According to r²SCAN-D4//ωB97X-D3(BJ), gaseous In(C5Me5) (name: (pentamethylcyclopentadienyl)indium) (remark: not checked against measurements) has a vertical ionisation energy (VIE) of 7.22 eV and an adiabatic ionization energy of 6.75 eV.
At the B2GP-PLYP-D3(BJ)//ωB97X-D3(BJ) level, gaseous BCl3(SMe2) (name: trichloro(dimethyl sulfide)boron) (remark: not checked against measurements) shows a vertical ionisation energy (VIE) of 10.25 eV, an ionization energy (adiabatic, cation in loosely held pieces) of 8.87 eV, an EA (adiabatic, anion made up of loosely associated fragments) of 0.84 eV and a VDE (anion optimizes to a loose complex of fragments) of 4.39 eV.
At the r²SCAN-D4//ωB97X-D3(BJ) level, gaseous LaMeCl2 (name: dichloro(methyl)lanthanum) (remark: not checked against measurements) shows a vertical ionisation energy (VIE) of 8.67 eV, an adiabatic ionization energy of 7.93 eV, a vertical electron affinity (VEA) of 1.13 eV, an adiabatic electron affinity of 1.20 eV and a VDE of the anion of 1.29 eV.
According to ωB97M-V//ωB97X-D3(BJ), gaseous PF4 (name: phosphorus tetrafluoride) (remark: not checked against measurements) has a vertical ionisation energy (VIE) of 10.61 eV, an adiabatic ionization energy of 7.56 eV, a vertical electron affinity (VEA) of 1.68 eV, an adiabatic electron affinity of 3.13 eV and a VDE of the anion of 4.36 eV.